Computed values

Within LAK + Boltzmann transport, D022 Al3Ti(112) roughened by a half-monolayer strip of its own atoms between two straight steps (steps about 10.8 Å apart, 110 Å² surface cell) (remark: the same calculation in r2SCAN missed its lab check on pure metals) is found to have a 1 - p (0 for a specular surface) of 0.662, a resistivity increase due to surface scattering times film thickness, per surface, for thick films, averaged over the direction of current flow of 16.72 μΩ cm nm, a product of film thickness and extra resistivity from each surface of a thick film, in the [11-1] direction along the step edges of 16.40 μΩ cm nm and a size-effect resistivity increase × thickness for one surface (thick film, J ∥ [1-10], J ⊥ steps) of 16.91 μΩ cm nm.
A surface Zn atom (bonded to 3 O, and to Cl of the adsorbate; 1.7 Å below the adsorbate-free surface's top heavy atom) beside intact adsorbed AlCl3 on clean amorphous InGaZnO4 surface (coverage 0.86 per nm²) was studied in r2SCAN ΔSCF on r2SCAN+rVV10 geometries (remark: its lab check passed, but had no case like this; one small patch, and a learned potential made the glass), where its binding energy offset of the zinc 2p3/2 photoemission peak from the substrate's own peak equals 0.53 eV, its initial-state component of the Zn 2p3/2 binding energy shift with respect to the substrate line equals 0.47 eV and its final-state term of ΔEB(Zn 2p3/2) relative to the substrate peak equals 0.06 eV.
CCHCHCHC* dissociation into CHCHC* and CHC* on Ru(10-11) was studied in RPBE//rev-vdW-DF2 (remark: not checked against measurements), where its energy change of the surface reaction, each species adsorbed on its own equals 0.16 eV.
the reaction Al(CH3)2Cl2* + Cu* → Al(CH3)Cl2* + Cu(CH3)* on Al-terminated θ-CuAl2(001) was studied in harmonic transition-state theory on RPBE//rev-vdW-DF2 (remark: the surface itself rearranges), where its log10 of the forward rate constant in s⁻¹ at 200 °C, per site at unit coverages equals 4.2, its log10 of the forward rate constant in s⁻¹ at 300 °C, per site at unit coverages equals 5.7, its log10 of the forward rate constant in s⁻¹ at 400 °C, per site at unit coverages equals 6.8 and its log₁₀(k_−1/s⁻¹), reverse step, per site with θ = 1 for each reacting adsorbate, T = 300 °C equals 1.8.
Within DD-PBE0, chlorine substituting for oxygen in amorphous gallium zinc oxide with Ga:Zn = 1:5 (at an O site originally bonded to Ga at 1.82 Å, Zn at 1.94 Å, Zn at 2.07 Å, Zn at 2.11 Å, Fermi level at the conduction band minimum, against ½Cl2 and ½O2) (remark: a learned potential made the glass; not checked against measurements; one site in one model) is found to have an E_f (q = +1) of 2.80 eV.
Within r²SCAN, a freestanding 1.24-nm-thick (100)-oriented thin film of cobalt disilicide (Fm-3m) (9 atomic layers, both faces Si-terminated, with 7.1 H atoms/nm² adsorbed in an ordered layer on the top face, 300 K, current along [011], by projection on atomic spheres) is found to have a fraction of the ballistic conductance carried by the adsorbed H atoms of 0.2 %, a layer-resolved ballistic conductance fraction (layer 1 from the top, Si plane) of 7.9 %, a layer-resolved ballistic conductance fraction (layer 2 from the top, Co plane) of 18.0 %, a layer-resolved ballistic conductance fraction (layer 3 from the top, Si plane) of 4.2 %, a layer-resolved ballistic conductance fraction (layer 4 from the top, Co plane) of 14.5 % and a layer-resolved ballistic conductance fraction (layer 5 from the top, Si plane) of 4.1 %.
Within a collision-limit estimate on ωB97M-V//PBE0-D3(BJ), the gas-phase reaction SnMeCl3 → SnCl3 + Me (remark: not checked against measurements) is found to have a log10 of an upper bound on the high-pressure rate constant in s⁻¹ at 200 °C of -13.3, a log10 of an upper bound on the high-pressure rate constant in s⁻¹ at 300 °C of -7.8 and a log10 of an upper bound on the high-pressure rate constant in s⁻¹ at 400 °C of -3.9.
Interstitial Tc in diamond cubic Si (Fd-3m) (charge -1, spin 1, about Td symmetry, nucleus: Tc with 10 Si at 2.44 to 2.72 Å, part of the defect and with the most spin) was studied in DD-PBE0 on HSE06 geometries (remark: sensitive to the k-mesh), where its ∫(ρ↑ − ρ↓) dV over the atom's Voronoi cell equals 0.724 electrons.
Within PBEsol + non-self-consistent spin-orbit coupling on rescaled r2SCAN geometries, a free-standing 1.12 nm thick (111) film of IrAl (Pm-3m) (13 atomic layers, both faces Al-terminated, 300 K, current along [1-21]) (remark: not checked against measurements) is found to have a ballistic electrical conductance per unit transverse length of 6.99 G₀/nm, a ballistic conductance per unit cross-sectional area of 0.483 ×10¹⁵ S/m², a ratio of ballistic conductance per cross-sectional area to that of the bulk of 1.56 and a ratio of electrical conductivity to that of the bulk for a common constant relaxation time of 1.15.
Within RPBE ΔSCF on r2SCAN+rVV10 geometries, a C atom (in CH3; bonded to 3 H, and to 3 Mo of the surface) of the adsorbed product of the step AlMe3 → AlMe2* + Me* on clean (110) surface of molybdenum (coverage 0.89 per nm²) (remark: not checked against measurements; the product may have lower forms) is found to have a chemical shift of the carbon 1s binding energy relative to carbon bound to 3 H and Al in vapour-phase trimethylaluminium, after adding the work function that the surface has before adsorption of -0.70 eV.
Within rev-vdW-DF2//r2SCAN+rVV10, the reaction MoO2Cl2 → MoO2Cl* + Cl* (dissociative adsorption) on clean TiN(100) (1.16 nm² cell) (remark: not checked against measurements) is found to have a binding energy before reaction (negative if bound) of -4.15 eV and an energy of reaction, from isolated reactants to product of -3.52 eV.
a single H substituting for one O in amorphous Ga–Zn oxide of composition Ga:Zn = 1:2 (mean over sites) was studied in HISS (remark: a learned potential made the glass; not checked against measurements; leaves out levels buried in the valence band, so may be too shallow; some of its traps are shallow in r2SCAN, and may ionise in a larger cell), where its EKS − E_CBM for the filled defect level, q = -1 equals -1.78 eV.
gaseous AuCl(NH3) (name: amminechlorogold) was studied in binary-encounter-Bethe (BEB) theory on Hartree-Fock orbitals with an ωB97M-V threshold (remark: not checked against measurements; Hartree-Fock's electronic state may differ from DFT's), where its maximum total electron-impact ionization cross section equals 13.2 Å² and its electron energy at the ionization cross section maximum equals 72 eV.
An O atom (neighbours Ga at 1.88 Å (which has 4 O), Ga at 1.89 Å (4 O), In at 2.08 Å (5 O); 2.37 Å from the defect) at interstitial H (charge -1; as H on metal; nearest metals Ga at 1.7 Å, Ga at 2.2 Å, In at 2.3 Å, In at 2.9 Å and Ga at 3.1 Å) in amorphous In-Ga mixed oxide with a molar In-to-Ga ratio of 1:1 was studied in HSE06 ΔSCF on r2SCAN geometries (remark: not checked against measurements; a learned potential made the glass; usually not the lowest form at this charge; includes a lasting rearrangement of the glass; without the cell's charged background, about 0.2 eV higher per unit of positive charge), where its XPS chemical shift ΔEb of the O 1s level relative to its mean in the defect-free film equals -0.30 eV.
Within transition-state theory on rev-vdW-DF2//r2SCAN+rVV10, the reaction C3H7Cl2OSi* + H2O → C3H8Cl2OSi + OH* at a full inhibitor layer of trichloro(propyl)silane (bound by Si(nPr)Cl3 + H* → SiC3H7Cl2* + HCl; 2.5 per nm²) on OH-terminated amorphous HfO2 (6.7 OH nm⁻²) (1.19 nm² cell, gas at 10 Pa) (remark: r2SCAN+rVV10 missed its lab check on layers' densities and losses; one patch of a glass that a learned potential made) is found to have an Arrhenius activation energy referenced to the adsorbed state at 250 °C of 0.83 eV, a log10 of the forward rate constant from the adsorbed state (s⁻¹) at 250 °C of 3.7, a log10(k_rev/s⁻¹) at 250 °C of 10.7, an Arrhenius activation energy of the gaseous product's desorption step, 250 °C of 0.63 eV, a decadic logarithm of the rate constant for release of the gaseous product from the surface in s⁻¹ at 250 °C of 12.6 and a log10 of the reaction probability per surface collision at 250 °C of -7.2.
Within GGA-PBEsol, a beryllium-for-gallium substitution (Be(Ga)) in gallium(III) nitride (charge -1) is found to have a dNN(Be–N) of 1.82 Å, a spring constant for stretching between beryllium and the closest nitrogen atom of 1.9 eV/Å², an interatomic distance r between Be and its 2nd–4th closest N atoms of 1.83 Å and a Be–N stretching force constant for the 2nd to 4th nearest N atoms of 1.7 eV/Å².
Within LAK, vanadium aluminum carbide MAX phase (remark: not checked against measurements) is found to have a specific Sharvin conductance, (0001) plane of 0.328 ×10¹⁵ S/m², a specific Sharvin conductance, (10-10) plane of 0.761 ×10¹⁵ S/m², a specific Sharvin conductance, (11-20) plane of 0.761 ×10¹⁵ S/m², a specific Sharvin conductance, (10-11) plane of 0.752 ×10¹⁵ S/m² and a ballistic conductance per area, mean over all planes of 0.649 ×10¹⁵ S/m².
single W atom on freestanding pristine monolayer GaSe (where it lands) was studied in r2SCAN+rVV10, where its q_Bader(W) equals 0.31 e, its Hirshfeld magnetic moment of W equals 4.83 Bohr magnetons, its total spin magnetic moment equals 6 Bohr magnetons and its d_min(W–Se) equals 2.82 Å.
Within transition-state theory on HSE06-D3(BJ)//r2SCAN+rVV10, the reaction AlCl3(g) → AlCl2* + Cl* (dissociative adsorption) at two neighbouring atoms of a step's edge (bare C and bare C) on 4H-SiC(0001) with bilayer-height steps and H termination away from the reaction site (2.62 nm² cell) (remark: r2SCAN+rVV10 missed its lab check on barriers; a higher saddle may lie on the way; a spin crossing wasn't calculated; the saddle covers only a later part of the step) is found to have a log10[k(1100 °C)/s⁻¹], starting from the first state of the path of 11.6, a log10[k(1350 °C)/s⁻¹], starting from the first state of the path of 11.8 and a log10[k(1600 °C)/s⁻¹], starting from the first state of the path of 11.9.
gaseous SiCl2I (name: dichloroiodosilyl radical) was studied in PBE0-D3(BJ)//ωB97X-D3(BJ), where its adiabatic IP equals 7.69 eV.
polar Pca2₁ Hf0.5Zr0.5O2 containing Mg on 3.12% of cation sites together with compensating O-site vacancies on 1.56% of O sites ((111) film at -2% biaxial strain, one quasi-random Zr16Hf15MgO63 cell, uniform polarization reversal with the polar and spacer layers swapping roles) was studied in GGA-PBEsol (remark: not checked against measurements), where its ΔEsw (switching barrier) equals 45.6 meV per formula unit, its energy of the switched state relative to the initial state, with the dopant sites unchanged equals 26.2 meV per formula unit and its spontaneous polarisation along c, taken as half the switched charge equals 53.2 μC cm⁻².
the electron-induced cleavage of a free ZnF(OH) molecule into neutral ZnF, the OH⁺ fragment ion and 2 outgoing electrons was studied in CCSD(T)//ωB97X-D3(BJ) (remark: not checked against measurements), where its reaction threshold energy from thermochemistry at 0 K equals 17.19 eV.
wurtzite AlN with In on 16.7% of the cation sites ((0001) film at -1% biaxial strain, one quasi-random Al40In8N48 cell, single domain) was studied in DFT-LDA (remark: the same calculation in r2SCAN+rVV10 missed its lab check), where its clamped-film piezoelectric coefficient d33,f along the film normal equals 3.38 pm/V.
AlMe3 adsorbed on amorphous SiO2 with 4.1 F per nm² (coverage 0.69 per nm², intact) was studied in rev-vdW-DF2//r2SCAN+rVV10 (remark: not checked against measurements; one small patch, and a learned potential made the glass; the surface is metastable, as it has a lower form; at best metastable, as a reacted form is lower in r2SCAN+rVV10), where its adsorption energy relative to ½ Al2Me6 equals -0.03 eV.